Calculated properties

## intermetallic Pd₃RhNi (Cm, no. 8)
optPBE-vdW results
remark: doubtful: it includes the strain energy of another functional's geometry
mixing energy relative to Rh₄Ni and Pd₄Ni in the I4/m structure: 44.35 meV per atom